Calculated properties

Q: What does r2SCAN+rVV10 give for KCdAs (space group P4/nmm, tetragonal)?
A: The density is 4.66 g/cm³, the energy above competing phases is -115 meV/atom and the cohesive energy is 2.33 eV/atom.

Q: What does r2SCAN give for Sr4Ca6(O2)(PO4)6 (space group P-3, trigonal)?
A: The density is 3.62 g/cm³, the energy above competing phases is 12 meV/atom and the cohesive energy is 5.79 eV/atom.

Task: estimate the r2SCAN result for Ta3Fe5Be2 (space group P4/mbm).
Answer: density 11.54 g/cm³, energy above competing phases 111 meV/atom, cohesive energy 5.53 eV/atom and states at Fermi level 0.78 per eV per atom

Q: What does r2SCAN give for W5Ge3 (space group P4/nmm, tetragonal)?
A: The density is 15.39 g/cm³, the energy above competing phases is 89 meV/atom, the cohesive energy is 6.35 eV/atom and the states at Fermi level is 0.21 per eV per atom.